Calculated properties

Formula; Symmetry; experimental value; Theory; Computed minimum direct band gap [eV]
trigonal barium copper sulfide (BaCu2S2); P-3m1; BaCu2S2 (α, Pnma): band gap 2.3 eV; DD-RSH-CAM; 2.579